DFT results

Calculations on Be8Se7O [P3m1] with DFT (PBEsol) yield an extinction coefficient at 193 nm of 2.654 and a direction-averaged n(0) of 2.490.
With DFT (PBEsol), we obtain for ZrMoWO8 [Cm] (remark: doubtful) an extinction coefficient at 193 nm of 1.305.
Calculations on wurtzite GaN with DFT (PBEsol) (remark: doubtful) yield an extinction coefficient at 193 nm of 1.458.
With HSE06+D3(BJ), we obtain for In2Ga2Te3S3 [Cm] (remark: doubtful) an extinction coefficient at 193 nm of 2.322.
Calculations on germanium-site platinum in GeS2 [P42/nmc] (site fraction 1/8) with rev-vdW-DF2 (remark: doubtful) yield an extinction coefficient at 193 nm of 1.740.